Relaxed structures from a DFT study of a Ga vacancy near the interface of pseudomorphic Al0.25Ga0.75N on GaN(0001)

They can include metastable forms and reference structures, such as a clean host or a free molecule. Learned potentials proposed many of the starting structures, and made any amorphous part.

A periodic cell (Al40Ga279N320, net moment 3 μB), relaxed in HSE06:
639
Lattice="12.7344 11.0283 0 -12.7344 11.0283 0 0 0 25.7721" pbc="T T T"
N -0.001 1.84 0.713
N -4.779 4.594 0.713
N -1.592 4.594 0.713
N 1.588 4.594 0.714
N 4.775 4.594 0.714
N -6.369 7.351 0.669
N -3.185 7.354 0.713
N -0.002 7.352 0.669
N 3.181 7.355 0.715
N 6.365 7.353 0.668
N -11.142 10.108 0.713
N -7.962 10.107 0.714
N -4.775 10.107 0.715
N -1.595 10.107 0.714
N 1.592 10.108 0.713
N 4.771 10.109 0.714
N 7.96 10.109 0.713
N 11.14 10.108 0.713
N -9.553 12.866 0.669
N -6.369 12.867 0.714
N -3.185 12.865 0.668
N -0.001 12.868 0.713
N 3.182 12.866 0.669
N 6.366 12.869 0.713
N 9.549 12.866 0.668
N -4.779 15.622 0.702
N -1.591 15.622 0.712
N 1.589 15.622 0.713
N 4.776 15.622 0.713
N -3.185 18.383 0.712
N -0.001 18.381 0.669
N 3.182 18.382 0.713
Ga -3.185 3.67 1.337
Ga -0.002 3.676 1.35
Ga 3.182 3.67 1.337
Ga -4.782 6.435 1.337
Ga -1.589 6.435 1.337
Ga 1.585 6.436 1.337
Ga 4.779 6.436 1.336
Ga -9.552 9.19 1.35
Ga -6.369 9.184 1.337
Ga -0.002 9.184 1.337
Ga 6.366 9.185 1.336
Ga 9.549 9.19 1.349
Ga -11.139 11.95 1.337
Ga -7.966 11.95 1.337
Ga -4.772 11.949 1.336
Ga -1.598 11.95 1.336
Ga 1.595 11.95 1.337
Ga 4.769 11.95 1.337
Ga 7.962 11.95 1.336
Ga 11.136 11.95 1.336
Ga -6.367 14.705 1.345
Ga -3.187 14.7 1.331
Ga -0.002 14.704 1.349
Ga 3.182 14.699 1.337
Ga 6.366 14.704 1.35
Ga -4.782 17.462 1.331
Ga -1.588 17.464 1.335
Ga 1.586 17.464 1.337
Ga 4.779 17.464 1.337
Ga -0.001 20.213 1.337
Ga -3.185 9.189 1.35
Ga 3.182 9.191 1.35
N -3.185 3.674 3.294
N -0.002 3.676 3.302
N 3.182 3.674 3.294
N -4.779 6.434 3.294
N -1.591 6.434 3.294
N 1.588 6.434 3.294
N 4.776 6.434 3.293
N -9.552 9.19 3.302
N -6.369 9.188 3.294
N -3.185 9.19 3.302
N -0.001 9.188 3.294
N 3.182 9.191 3.302
N 6.366 9.188 3.293
N 9.549 9.191 3.301
N -11.142 11.948 3.294
N -7.962 11.948 3.294
N -4.775 11.948 3.293
N -1.595 11.948 3.293
N 1.592 11.948 3.294
N 4.772 11.949 3.294
N 7.959 11.949 3.294
N 11.139 11.948 3.294
N -6.368 14.705 3.299
N -3.185 14.703 3.29
N -0.001 14.704 3.301
N 3.182 14.702 3.294
N 6.366 14.704 3.302
N -4.779 17.462 3.29
N -1.591 17.463 3.293
N 1.589 17.462 3.294
N 4.776 17.462 3.294
N -0.001 20.217 3.294
Ga -0.002 1.837 3.931
Ga -4.776 4.596 3.931
Ga -1.594 4.596 3.931
Ga 1.591 4.596 3.931
Ga 4.774 4.596 3.929
Ga -6.369 7.352 3.934
Ga -3.185 7.351 3.931
Ga -0.002 7.352 3.934
Ga 3.182 7.351 3.93
Ga 6.366 7.352 3.932
Ga -11.145 10.11 3.931
Ga -7.96 10.11 3.931
Ga -4.778 10.11 3.93
Ga -1.592 10.11 3.93
Ga 1.589 10.11 3.931
Ga 4.775 10.11 3.93
Ga 7.957 10.11 3.93
Ga 11.142 10.11 3.93
Ga -9.552 12.866 3.934
Ga -6.368 12.866 3.929
Ga -3.185 12.867 3.932
Ga -0.001 12.865 3.93
Ga 3.182 12.866 3.934
Ga 6.366 12.865 3.931
Ga 9.549 12.866 3.934
Ga -4.776 15.624 3.928
Ga -1.595 15.624 3.929
Ga 1.591 15.624 3.93
Ga 4.773 15.624 3.931
Ga -3.185 18.379 3.929
Ga -0.001 18.38 3.933
Ga 3.182 18.379 3.931
N -0.001 1.838 5.887
N -4.776 4.595 5.887
N -1.593 4.595 5.888
N 1.591 4.595 5.887
N 4.774 4.595 5.886
N -6.368 7.352 5.889
N -3.185 7.351 5.887
N -0.002 7.352 5.889
N 3.182 7.352 5.887
N 6.366 7.352 5.888
N -11.144 10.11 5.887
N -7.96 10.109 5.887
N -4.777 10.109 5.887
N -1.593 10.109 5.887
N 1.59 10.11 5.887
N 4.774 10.11 5.887
N 7.957 10.11 5.887
N 11.142 10.11 5.887
N -9.552 12.866 5.889
N -6.368 12.866 5.886
N -3.185 12.866 5.888
N -0.001 12.866 5.887
N 3.182 12.866 5.889
N 6.366 12.866 5.887
N 9.55 12.866 5.889
N -4.776 15.624 5.885
N -1.593 15.624 5.886
N 1.591 15.624 5.887
N 4.774 15.624 5.887
N -3.185 18.38 5.886
N -0.001 18.381 5.888
N 3.183 18.38 5.887
Ga -3.185 3.676 6.524
Ga -0.001 3.676 6.523
Ga 3.182 3.677 6.523
Ga -4.776 6.433 6.524
Ga -1.593 6.433 6.524
Ga 1.591 6.433 6.523
Ga 4.774 6.433 6.522
Ga -9.552 9.19 6.523
Ga -6.368 9.191 6.523
Ga -3.185 9.19 6.523
Ga -0.001 9.191 6.523
Ga 3.182 9.191 6.523
Ga 6.366 9.191 6.522
Ga 9.55 9.19 6.522
Ga -11.144 11.947 6.523
Ga -7.96 11.947 6.523
Ga -4.777 11.947 6.522
Ga -1.593 11.947 6.522
Ga 1.59 11.947 6.523
Ga 4.775 11.947 6.523
Ga 7.957 11.947 6.523
Ga 11.142 11.947 6.523
Ga -6.368 14.704 6.521
Ga -3.185 14.705 6.522
Ga -0.001 14.704 6.522
Ga 3.182 14.705 6.523
Ga 6.366 14.704 6.523
Ga -4.776 17.461 6.522
Ga -1.593 17.461 6.522
Ga 1.591 17.461 6.523
Ga 4.774 17.461 6.524
Ga -0.001 20.219 6.523
N -3.185 3.676 8.479
N -0.001 3.676 8.481
N 3.182 3.676 8.478
N -4.776 6.433 8.479
N -1.593 6.433 8.479
N 1.591 6.433 8.479
N 4.774 6.433 8.478
N -9.552 9.19 8.481
N -6.368 9.19 8.479
N -3.185 9.19 8.481
N -0.001 9.191 8.479
N 3.182 9.191 8.481
N 6.366 9.191 8.478
N 9.55 9.191 8.48
N -11.144 11.947 8.479
N -7.96 11.947 8.478
N -4.777 11.947 8.478
N -1.593 11.947 8.478
N 1.591 11.947 8.479
N 4.774 11.948 8.479
N 7.958 11.948 8.479
N 11.142 11.948 8.479
N -6.368 14.705 8.48
N -3.185 14.705 8.477
N -0.001 14.704 8.48
N 3.183 14.705 8.479
N 6.366 14.704 8.482
N -4.776 17.462 8.477
N -1.593 17.462 8.478
N 1.591 17.461 8.478
N 4.774 17.461 8.479
N -0.001 20.219 8.478
Ga -0.001 1.837 9.116
Ga -4.775 4.596 9.116
Ga -1.594 4.596 9.116
Ga 1.592 4.596 9.115
Ga 4.773 4.596 9.114
Ga -6.368 7.352 9.113
Ga -3.185 7.351 9.116
Ga -0.001 7.352 9.113
Ga 3.182 7.351 9.115
Ga 6.366 7.353 9.111
Ga -11.145 10.11 9.116
Ga -7.959 10.11 9.115
Ga -4.778 10.109 9.114
Ga -1.592 10.11 9.115
Ga 1.589 10.11 9.116
Ga 4.775 10.11 9.115
Ga 7.957 10.11 9.115
Ga 11.143 10.11 9.115
Ga -9.552 12.866 9.112
Ga -6.368 12.865 9.114
Ga -3.184 12.866 9.111
Ga -0.001 12.865 9.115
Ga 3.182 12.866 9.114
Ga 6.366 12.865 9.116
Ga 9.55 12.866 9.114
Ga -4.775 15.624 9.114
Ga -1.594 15.624 9.114
Ga 1.592 15.624 9.115
Ga 4.773 15.624 9.116
Ga -3.185 18.38 9.114
Ga -0.001 18.381 9.112
Ga 3.183 18.379 9.116
N -0.001 1.836 11.073
N -4.774 4.596 11.073
N -1.595 4.596 11.073
N 1.593 4.597 11.072
N 4.772 4.597 11.071
N -3.185 7.349 11.073
N -6.368 7.352 11.068
N -0.001 7.352 11.068
N 3.182 7.35 11.071
N 6.366 7.353 11.066
N -11.145 10.111 11.073
N -7.957 10.111 11.072
N -4.779 10.11 11.071
N -1.591 10.11 11.072
N 1.588 10.111 11.073
N 4.776 10.111 11.072
N 7.955 10.111 11.072
N 11.145 10.111 11.072
N -9.552 12.866 11.066
N -6.368 12.864 11.071
N -3.184 12.866 11.066
N -0.001 12.864 11.071
N 3.182 12.866 11.068
N 6.366 12.864 11.073
N 9.55 12.866 11.068
N -4.774 15.625 11.071
N -1.594 15.625 11.071
N 1.594 15.625 11.072
N 4.772 15.625 11.073
N -3.184 18.379 11.071
N 0 18.382 11.066
N 3.183 18.378 11.073
Ga -3.185 3.674 11.711
Ga -0.001 3.676 11.7
Ga 3.182 3.674 11.709
Ga -4.778 6.434 11.711
Ga -1.591 6.434 11.711
Ga 1.589 6.434 11.711
Ga 4.775 6.435 11.707
Ga -9.551 9.191 11.7
Ga -6.368 9.188 11.71
Ga -3.185 9.19 11.699
Ga -0.001 9.188 11.711
Ga 3.182 9.191 11.699
Ga 6.366 9.189 11.709
Ga 9.55 9.192 11.697
Ga -11.141 11.949 11.711
Ga -7.962 11.948 11.709
Ga -4.774 11.947 11.707
Ga -1.594 11.948 11.709
Ga 1.592 11.949 11.711
Ga 4.772 11.949 11.711
Ga 7.96 11.949 11.711
Ga 11.14 11.949 11.711
Ga -6.368 14.705 11.696
Ga -3.184 14.702 11.707
Ga 0 14.704 11.697
Ga 3.183 14.702 11.711
Ga 6.366 14.704 11.7
Ga -4.778 17.464 11.707
Ga -1.59 17.464 11.707
Ga 1.589 17.463 11.71
Ga 4.777 17.463 11.711
Ga 0 20.217 11.71
N -0.001 3.676 13.648
N -9.551 9.191 13.648
N -3.185 9.19 13.647
N 3.182 9.191 13.647
N 9.55 9.193 13.645
N -6.368 14.705 13.645
N 0.001 14.704 13.645
N 6.366 14.704 13.648
N -3.185 3.641 13.672
N 3.182 3.641 13.669
N -4.807 6.45 13.671
N -1.563 6.45 13.671
N 1.56 6.451 13.671
N 4.803 6.452 13.666
N -6.368 9.155 13.671
N -0.001 9.155 13.671
N 6.366 9.158 13.669
N -11.112 11.966 13.672
N -7.99 11.965 13.669
N -4.746 11.963 13.666
N -1.622 11.964 13.669
N 1.62 11.965 13.672
N 4.744 11.965 13.672
N 7.988 11.964 13.672
N 11.112 11.965 13.672
N -3.183 14.67 13.668
N 3.183 14.67 13.671
N -4.806 17.48 13.668
N -1.56 17.481 13.666
N 1.562 17.479 13.671
N 4.805 17.479 13.671
N 0 20.185 13.671
Ga 0 1.84 14.289
Ga -4.778 4.594 14.288
Ga -1.591 4.594 14.288
Ga 1.59 4.594 14.289
Ga 4.774 4.597 14.282
Al -6.368 7.352 14.274
Ga -3.185 7.353 14.288
Al -0.001 7.352 14.274
Ga 3.182 7.355 14.287
Al 6.364 7.354 14.268
Ga -11.141 10.11 14.288
Ga -7.961 10.109 14.289
Ga -4.775 10.107 14.287
Ga -1.595 10.108 14.288
Ga 1.591 10.109 14.288
Ga 4.772 10.109 14.288
Ga 7.959 10.108 14.289
Ga 11.141 10.109 14.288
Al -9.55 12.867 14.275
Ga -6.367 12.866 14.282
Al -3.185 12.864 14.268
Ga -0.002 12.869 14.289
Al 3.182 12.867 14.274
Ga 6.366 12.868 14.288
Al 9.55 12.866 14.275
Ga -4.776 15.624 14.278
Ga -1.588 15.625 14.282
Ga 1.589 15.623 14.288
Ga 4.776 15.622 14.288
Ga -3.181 18.384 14.281
Al 0.001 18.382 14.273
Ga 3.183 18.383 14.288
N 0.001 1.873 16.245
N -4.807 4.577 16.245
N -1.562 4.577 16.245
N 1.562 4.578 16.245
N 4.806 4.583 16.235
N -6.368 7.351 16.169
N -3.185 7.386 16.244
N -0.002 7.352 16.169
N 3.181 7.389 16.245
N 6.362 7.352 16.16
N -11.111 10.094 16.245
N -7.989 10.093 16.245
N -4.746 10.09 16.244
N -1.624 10.091 16.244
N 1.619 10.093 16.245
N 4.743 10.092 16.245
N 7.988 10.089 16.246
N 11.112 10.092 16.245
N -9.547 12.869 16.172
N -6.363 12.9 16.235
N -3.187 12.863 16.16
N -0.004 12.903 16.246
N 3.181 12.867 16.17
N 6.366 12.9 16.245
N 9.55 12.865 16.17
N -4.802 15.609 16.242
N -1.56 15.611 16.235
N 1.56 15.607 16.244
N 4.805 15.605 16.245
N -3.179 18.416 16.235
N 0.002 18.383 16.168
N 3.184 18.416 16.244
Ga -3.185 3.667 16.848
Al 0 3.676 16.844
Ga -4.784 6.436 16.848
Ga -1.586 6.436 16.848
Ga 1.583 6.437 16.848
Ga 4.781 6.439 16.846
Al -9.55 9.191 16.844
Ga -6.368 9.181 16.848
Al -3.185 9.188 16.844
Ga -0.002 9.181 16.847
Al 3.181 9.192 16.844
Ga 6.364 9.179 16.849
Al 9.55 9.188 16.844
Ga 7.965 11.95 16.849
Ga -11.133 11.954 16.849
Ga -4.768 11.95 16.846
Ga -1.604 11.952 16.849
Ga 1.595 11.953 16.849
Ga 4.766 11.952 16.848
Ga 11.136 11.952 16.848
Al -6.36 14.709 16.823
Ga -3.19 14.701 16.83
Al -0.004 14.707 16.844
Ga 3.182 14.697 16.847
Al 6.366 14.703 16.844
Ga -4.783 17.459 16.829
Ga -1.584 17.467 16.842
Ga 1.585 17.466 16.847
Ga 4.782 17.465 16.848
Ga 0.001 20.212 16.848
Ga 3.188 3.671 16.851
Ga -7.961 11.954 16.851
N -0.003 3.677 18.737
N -9.552 9.188 18.737
N -3.185 9.184 18.737
N 3.178 9.194 18.737
N 9.558 9.2 18.738
N -6.521 14.616 18.688
N -3.002 14.559 18.743
N 0.01 14.707 18.738
N 6.367 14.703 18.737
N -4.812 17.696 18.742
N -3.186 3.638 18.805
N 3.176 3.644 18.809
N -4.81 6.449 18.806
N -1.562 6.45 18.806
N 1.554 6.452 18.805
N 4.793 6.46 18.806
N -6.369 9.147 18.806
N 0 9.148 18.805
N 6.354 9.167 18.808
N -1.62 11.949 18.808
N -11.108 11.969 18.806
N -7.991 11.957 18.809
N -4.745 11.951 18.806
N 1.621 11.968 18.806
N 4.739 11.972 18.805
N 7.99 11.966 18.806
N 11.112 11.97 18.805
N 3.185 14.668 18.805
N -1.549 17.488 18.803
N 1.562 17.482 18.805
N 4.807 17.478 18.805
N 0.003 20.185 18.806
Ga 0.002 1.848 19.41
Ga -4.783 4.589 19.41
Ga -1.588 4.59 19.41
Ga 1.579 4.593 19.411
Ga 4.774 4.614 19.43
Al -6.368 7.348 19.409
Al -0.004 7.349 19.409
Ga -3.186 7.355 19.41
Ga 3.17 7.365 19.412
Al 6.325 7.37 19.428
Ga -11.133 10.109 19.41
Ga -7.967 10.1 19.411
Ga -4.772 10.092 19.412
Ga -1.597 10.092 19.412
Ga 1.593 10.108 19.41
Ga 4.758 10.116 19.412
Ga 7.964 10.104 19.409
Ga 11.141 10.113 19.411
Al -3.191 12.823 19.428
Al -9.546 12.87 19.409
Ga -6.353 12.856 19.43
Ga -0.005 12.875 19.409
Al 3.18 12.869 19.409
Ga 6.366 12.874 19.41
Al 9.55 12.866 19.409
Ga -1.567 15.644 19.425
Ga 1.592 15.622 19.411
Ga 4.783 15.618 19.41
Ga -3.153 18.395 19.425
Al 0.008 18.387 19.409
Ga 3.185 18.388 19.41
N -6.368 7.35 21.299
N -0.003 7.351 21.3
N 6.354 7.36 21.307
N -9.552 12.866 21.3
N -3.185 12.853 21.307
N 3.181 12.868 21.299
N 9.55 12.866 21.299
N 0.001 18.382 21.3
N -0.001 1.876 21.369
N -4.809 4.575 21.368
N -1.562 4.576 21.369
N 1.554 4.577 21.37
N 4.794 4.581 21.377
N -3.186 7.387 21.369
N 3.179 7.391 21.371
N -11.11 10.091 21.369
N -7.993 10.086 21.37
N -4.745 10.087 21.371
N -1.625 10.085 21.37
N 1.62 10.091 21.369
N 4.737 10.095 21.37
N 7.989 10.091 21.369
N 11.112 10.094 21.369
N -6.371 12.891 21.377
N -0.002 12.904 21.369
N 6.365 12.903 21.368
N -1.551 15.61 21.372
N 1.562 15.606 21.369
N 4.807 15.604 21.368
N -3.176 18.425 21.372
N 3.183 18.417 21.369
N -4.808 15.605 21.54
Ga -3.186 3.667 21.972
Al -0.004 3.676 21.974
Ga 3.174 3.666 21.975
Ga -4.785 6.435 21.973
Ga -1.587 6.436 21.973
Ga 1.581 6.437 21.974
Ga 4.776 6.439 21.983
Al -9.553 9.188 21.974
Ga -6.369 9.178 21.974
Al -3.185 9.187 21.975
Ga -0.001 9.179 21.974
Al 3.18 9.192 21.975
Ga 6.362 9.19 21.976
Al 9.552 9.197 21.975
Ga -7.973 11.944 21.975
Ga -4.771 11.946 21.983
Ga -1.596 11.945 21.976
Ga -11.137 11.952 21.972
Ga 1.597 11.952 21.972
Ga 4.765 11.955 21.973
Ga 7.965 11.952 21.971
Ga 11.135 11.954 21.973
Al -6.392 14.691 21.964
Ga -3.168 14.687 21.953
Al 0.005 14.704 21.975
Ga 3.184 14.696 21.973
Al 6.366 14.704 21.973
Ga -4.784 17.485 21.953
Ga -1.582 17.468 21.981
Ga 1.584 17.466 21.973
Ga 4.782 17.464 21.973
Ga 0 20.211 21.973
N -3.186 3.636 23.929
N 3.178 3.636 23.931
N -0.003 3.676 23.868
N -4.811 6.452 23.93
N -1.559 6.452 23.93
N 1.555 6.453 23.931
N 4.806 6.454 23.935
N -6.369 9.149 23.931
N -0.001 9.149 23.93
N -9.553 9.189 23.868
N -3.185 9.189 23.868
N 3.181 9.191 23.868
N 6.364 9.154 23.931
N 9.55 9.193 23.867
N -11.11 11.967 23.929
N -7.997 11.964 23.931
N -4.743 11.964 23.935
N -1.626 11.964 23.931
N 1.625 11.967 23.929
N 4.739 11.968 23.93
N 7.992 11.968 23.929
N 11.107 11.968 23.93
N -6.379 14.698 23.868
N -3.177 14.66 23.927
N 0.001 14.704 23.868
N 3.183 14.665 23.93
N 6.366 14.704 23.867
N -4.811 17.49 23.926
N -1.558 17.482 23.933
N 1.556 17.481 23.93
N 4.808 17.481 23.93
N -0.001 20.179 23.93
Ga -0.001 1.843 24.532
Ga -4.781 4.592 24.532
Ga -1.59 4.592 24.532
Ga 1.584 4.593 24.533
Ga 4.775 4.592 24.534
Al -6.369 7.351 24.542
Ga -3.185 7.356 24.532
Al -0.002 7.351 24.542
Ga 3.18 7.359 24.534
Al 6.365 7.355 24.541
Ga -11.139 10.107 24.532
Ga -7.966 10.104 24.533
Ga -4.773 10.104 24.534
Ga -1.597 10.104 24.533
Ga 1.594 10.107 24.532
Ga 4.768 10.109 24.533
Ga 7.962 10.108 24.532
Ga 11.138 10.108 24.532
Al -9.553 12.865 24.542
Ga -6.371 12.868 24.534
Al -3.184 12.865 24.541
Ga -0.001 12.871 24.532
Al 3.182 12.867 24.541
Ga 6.366 12.872 24.532
Al 9.549 12.866 24.541
Ga -4.781 15.621 24.512
Ga -1.588 15.62 24.531
Ga 1.587 15.621 24.532
Ga 4.779 15.62 24.532
Ga -3.185 18.387 24.531
Al 0 18.381 24.543
Ga 3.182 18.385 24.532
